{"formula": "Pt2Pd2Co", "sg": "I4/mmm", "xc": "r2SCAN", "maximum local magnetic moment [Bohr magnetons]": 2.29, "magnetisation μ_0M [T]": 0.54, "absolute spin polarisation at the Fermi level [%]": 49, "magnetic energy difference ΔE = E_other − E_FM (lowest-energy other order) [meV per magnetic atom]": 8}
{"formula": "InZn3CuS5", "sg": "P1", "xc": "HSE06", "mean atomic volume [Å^3/atom]": 20.6}